DFT results

Formula & Symmetry & System & Method & Remark & Result \\
\hline
MgO & - & Cd migration by the vacancy mechanism, rock-salt, on Mg's site, paired with a vacancy of Mg, charge -2 & r2SCAN & this method missed its lab check & migration energy E$_{m}$ for 3D transport 2.07 eV \\
silicon & - & Zr interstitial migration, q=0, unpaired electrons: 2 & CCSD(T) embedded in RPA+ & At the lowest form or the saddle a carrier is only weakly bound, and spreads over much of the supercell; HSE06's own value at that k-point differs by 0.33 eV from that with the cell's usual sampling, so the defect's levels disperse or its state differs; The program warned of gap_may_close & migration energy E$_{m}$ for 3D transport 2.65 eV \\
zircon-type hafnium silicate & - & Ti interstitial migration, q=+4 & HSE06 & r2SCAN's barrier changed by +0.55 eV from the smaller supercell to the larger, so it may not be converged in the cell's size & barrier to migration in the [0 0 1] direction 1.20 eV \\
HfZrO4 & - & Li migration by the interstitial mechanism, ordered ferroelectric, charge +1 & RPA+ on r2SCAN's orbitals & this method missed its lab check & ΔE$_{m}$ ([1 0 0] direction) 1.17 eV \\
4H-silicon carbide & - & Ta interstitial migration, q=0, unpaired electrons: 1 & CCSD(T) embedded in RPA+ & The program warned of lost_moment; The region's orbitals weren't clearly set apart from the rest in both structures, so the two regions may not be alike; this method missed its lab check & E$_{mig}$ (within the (0 0 1) plane) 1.80 eV \\
rocksalt tantalum carbide & - & He interstitial migration & r2SCAN & - & migration barrier for 3D percolation 0.68 eV \\
aluminum arsenide & - & V$_{Al}$-mediated Sn$_{Al}$ diffusion, q=-2 & HSE06 & - & migration barrier for 3D percolation 1.96 eV; highest transition-state energy among solute hops 1.83 eV \\
InP & - & Pt migration by the interstitial mechanism, zinc-blende, charge +1, unpaired electrons: 1 & RPA+ on r2SCAN's orbitals & r2SCAN's gap at that k-point is only 0.33 eV in one structure, and the RPA is unsure at small gaps; The program warned of lost_moment & migration energy E$_{m}$ for 3D transport 0.95 eV \\
gallium antimonide & - & H interstitial migration, q=-1 & RPA+ on HSE06's orbitals & - & migration energy E$_{m}$ for 3D transport 0.97 eV \\
bixbyite yttrium oxide & - & Cl interstitial migration, q=-1 & r2SCAN & this method missed its lab check & migration energy E$_{m}$ for 3D transport 1.96 eV \\
Ti$_{2}$AlO & No. 194 & O interstitial migration, path: the easiest & r2SCAN on a learned potential's paths & - & migration energy ΔE$_{m}$ 1.10 eV \\
monoclinic hafnium oxide & - & Cu interstitial migration, q=+1 & RPA+ on HSE06's orbitals & this method missed its lab check & E$_{mig}$ (within the (1 0 0) plane) 2.04 eV \\